DFT results

With LC-ωPBE-D3(BJ)/SMD//B3LYP-D4, we obtain for the aqueous cleavage of the In-N bond of [In(OH)3-NH2]⁻ (a cluster model of InN in an alkali) by HF2⁻ (3 further explicit waters, etchant at 1 mol/L, a path on which the metal first binds the new group) (remark: this method missed its lab check; continuum solvation is poor at so high a charge; the metal has fewer neighbors than in many solids, so may react far more easily than its film; the metal may hold too few waters; ωB97M-V's barriers on metals are below measured ones) a Gibbs free energy barrier at 25 °C (largest rise from the reactants or any preceding minimum) of 31.4 kJ/mol and a lg(k/s⁻¹) per bond from Eyring theory at 25 °C and c(etchant) = 1 mol/L of 7.3. Calculations on the reaction in which water breaks the Si-H bond of aqueous SiH2F-H (associative route in pure H₂O, 3 explicit waters in addition to the reactants) with PBE0-D3(BJ)/SMD//B3LYP-D4 (remark: this method missed its lab check) yield a Gibbs free energy barrier at 25 °C (largest rise from the reactants or any preceding minimum) of 61.8 kJ/mol and a log10 of the reaction rate per bond in 1/s from the Eyring equation for pure water at 25 °C of 2.0. With ωB97M-V/SMD//B3LYP-D4, we obtain for the reaction in which water breaks the Si-Cl bond of aqueous SiH3-Cl (associative route in pure H₂O, 3 explicit waters in addition to the reactants) (remark: this method missed its lab check) a Gibbs free energy barrier at 25 °C (largest rise from the reactants or any preceding minimum) of 22.2 kJ/mol and a log10 of the reaction rate per bond in 1/s from the Eyring equation for pure water at 25 °C of 8.9. Calculations on the aqueous-phase reaction of H2F3⁻ with SiH(SiH3)2-SiH3 (Si cluster model) that breaks the Si-Si bond (1 M etchant, 3 more waters treated explicitly, direct channel with no intermediate adduct, distinct from the lowest-lying path found) with PBE0-D3(BJ)/SMD//B3LYP-D4 (remark: this method missed its lab check) yield a Gibbs free energy barrier at 25 °C (largest rise from the reactants or any preceding minimum) of 121.4 kJ/mol. With ωB97M-V/SMD//B3LYP-D4, we obtain for the aqueous etch step in which HF and H3O⁺ together break the Si-O bond of the Ga-silicate cluster Si(OH)3-OGa(OH)2(H2O) (3 additional explicit water molecules, 1 M preassociated etchant, associative pathway) (remark: this method missed its lab check; the metal has fewer neighbors than in many solids, so may react far more easily than its film; the metal may hold too few waters; forms with a further bridge, which can be much lower, were left out) a Gibbs free energy barrier at 25 °C (largest rise from the reactants or any preceding minimum) of 52.0 kJ/mol and a log10 of the reaction rate per bond in 1/s from the Eyring equation at 25 °C with the preassociated etchant complex at 1 M of 3.7. With r2SCAN-D4/SMD//B3LYP-D4, we obtain for Si-F hydrolysis of Si(SiH3)3-F by H2O (halogen-etched Si cluster model, aqueous) (associative route in pure H₂O, 3 explicit waters in addition to the reactants) (remark: this method missed its lab check) a Gibbs free energy barrier at 25 °C (largest rise from the reactants or any preceding minimum) of 66.7 kJ/mol and a log10 of the reaction rate per bond in 1/s from the Eyring equation for pure water at 25 °C of 1.1. With ωB97M-V/SMD//B3LYP-D4, we obtain for the aqueous cleavage of the Si-N bond of Si(NH2)3-NHSi(CH3)3 (a cluster model of SiCN) by HF (3 further explicit waters, etchant at 1 mol/L, associative path) (remark: this method missed its lab check; probably overstates the barrier, as another protonated group would leave first; ωB97M-V's Si-N barriers are far below those from measured etch rates) a Gibbs free energy barrier at 25 °C (largest rise from the reactants or any preceding minimum) of 54.7 kJ/mol and a lg(k/s⁻¹) per bond from Eyring theory at 25 °C and c(etchant) = 1 mol/L of 3.2. Calculations on the aqueous-phase reaction of F⁻/NH4⁺ with the low-k OSG model cluster Si(CH3)(OH)2–OSiH3 that breaks the Si–O bond (3 additional explicit water molecules, 1 M preassociated etchant, associative pathway) with ωB97M-V/SMD//B3LYP-D4 (remark: this method missed its lab check) yield a Gibbs free energy barrier at 25 °C (largest rise from the reactants or any preceding minimum) of 64.4 kJ/mol and a log10 of the reaction rate per bond in 1/s from the Eyring equation at 25 °C with the preassociated etchant complex at 1 M of 1.5.